First-principles data

the study of a defect in DD-RSH-CAM (with r2SCAN's lattice and size correction) gives interstitial H in ordered Mg0.75Cd0.25O [Cmmm, No. 65] a DD-RSH-CAM donor level of H_i below the conduction band minimum of 0.74 eV, a DD-RSH-CAM acceptor transition level of the defect relative to the valence band maximum of 4.81 eV, a distance of the deepest charge transition level from the closer band edge, calculated with DD-RSH-CAM of 0.74 eV and a DD-RSH-CAM defect formation energy of the +1 hydrogen interstitial at the valence band edge (relative to gaseous H2) of -1.98 eV. the study of a defect in DD-RSH-CAM (on r2SCAN+rVV10's structures) predicts that interstitial H in BiInO2F2 [P2/c] has a DD-RSH-CAM donor level of H_i below the conduction band minimum of 0.45 eV, a DD-RSH-CAM acceptor transition level of the defect relative to the valence band maximum of 4.45 eV and a distance of the deepest charge transition level from the closer band edge, calculated with DD-RSH-CAM of 0.45 eV. the study of a defect in DD-RSH-CAM (with r2SCAN+rVV10's lattice and size correction) predicts that interstitial H in Hf5Sn7O24 [P1] has a DD-RSH-CAM donor level of H_i below the conduction band minimum of 0.27 eV, a DD-RSH-CAM acceptor transition level of the defect relative to the valence band maximum of 5.85 eV, a distance of the deepest charge transition level from the closer band edge, calculated with DD-RSH-CAM of 0.27 eV and a DD-RSH-CAM defect formation energy of the +1 hydrogen interstitial at the valence band edge (relative to gaseous H2) of -3.55 eV. the study of a defect in DD-RSH-CAM (with r2SCAN+rVV10's lattice and size correction) gives interstitial H in Al2Ga2Ge9O26Si [P-1, No. 2] a DD-RSH-CAM donor level of H_i below the conduction band minimum of 0.23 eV, a DD-RSH-CAM acceptor transition level of the defect relative to the valence band maximum of 5.85 eV, a distance of the deepest charge transition level from the closer band edge, calculated with DD-RSH-CAM of 0.23 eV and a DD-RSH-CAM defect formation energy of the +1 hydrogen interstitial at the valence band edge (relative to gaseous H2) of -3.45 eV.